First-principles data

Formula  Space group  Case  Method  Result
ordered Ga0.5Al0.5N  Pmn21  -  SevenNet-0+D3(BJ) (machine-learned potential)  cell volume per atom 11 A^3/atom
GeSi4  Cm  -1% biaxial strain in the (100) plane  PBE  E(ε) − E(0) 2.538 meV/atom; average in-plane normal stress (+ tensile, − compressive) -1.933 GPa
Ni3AuIn2  I4mm  -  PBEsol  N(E) within ~0.2 eV of EF 0.660 states/eV per atom
CuIn5Se8  F-43m  -  PBEsol  cell volume per atom 25 A^3/atom
Li2ZrMoO4  P-6m2  +1.5% biaxial strain in the (0001) plane  PBE  N(E) within ~0.2 eV of EF 0.586 states/eV per atom
ZrSi5N8  I-4  on the lattice of GeSi5N8  GFN1-xTB (tight binding)  average electron effective mass 3.69 m_e
HfTa2C2Si  P-3m1  at 2.5 GPa  r2SCAN  ΔV/V -1.107 %
ordered In0.5Al0.5Sb  R3m  -  PBEsol  GH 24.48 GPa; Young's modulus (Voigt–Reuss–Hill average) 62.74 GPa; elastic constant C11 84.82 GPa; elastic constant C12 31.52 GPa; elastic constant C13 26.73 GPa